Computed values

Crystal	Symmetry	Case	Method	Remark	Result
monoclinic HfO2	P21/c	Y on Hf's site next to interstitial Li	PBE0	some electrons of Y_Hf–Li_i(-2) may be the host's own	(-2/0) CTL above the VBM 6.01 eV
Bi1 Ga1 O6 Te1	P312, No. 149	H_i defect	HSE06	-	(-1/+1) CTL above the VBM 2.45 eV; (-1/+1) CTL below the CBM 1.14 eV
Cu2Al2Te3S	C2	F on S's site	r2SCAN+rVV10 with HSE06 band edges	-	(-1/+1) CTL above the VBM 1.26 eV; (-1/+1) CTL below the CBM 0.80 eV
aluminum tin oxide (Al4SnO7)	Pmn2_1, No. 31	Sb_Sn defect	HSE06	-	(0/+1) CTL above the VBM 3.15 eV; (0/+1) CTL below the CBM 1.52 eV; (-1/0) CTL above the VBM 3.68 eV; (-1/0) CTL below the CBM 0.98 eV
rhombohedral Ba2BiSbO6	-	Va_O defect	HSE06	-	(0/+2) CTL above the VBM 1.48 eV; (0/+2) CTL below the CBM 1.38 eV; (-2/0) CTL above the VBM 2.49 eV; (-2/0) CTL below the CBM 0.38 eV
alpha-quartz SiO2	P3221	S on O's site next to Sn on Si's site	PBE0	-	(0/+1) CTL above the VBM 1.73 eV
Cu10 S13 Te4	Cm, No. 8	S_i defect	r2SCAN with HSE06 band edges	-	(+1/+2) CTL above the VBM 0.04 eV; (+1/+2) CTL below the CBM 1.21 eV
mercury zinc telluride (Hg2ZnTe3)	Cc, No. 9	H_i defect	HSE06	-	(0/+1) CTL above the VBM 0.66 eV; (0/+1) CTL below the CBM 0.00 eV